We ran BLYP on a (11$\bar{2}$0) slab of ZrCrAlC [P$\bar{6}$m2] (6.1 Å thick film) (remark: doubtful: it includes the strain energy of another functional's geometry) and found that its E$_{surf}$ is 1.45 J/m2. We ran PET-MAD-S 1.6 (machine-learned potential) on a (10$\bar{1}$1) slab of Mg$_2$LaAs$_2$ [P$\bar{3}$m1] (10.0 Å thick film) and found that its E$_{surf}$ is 1.05 J/m2.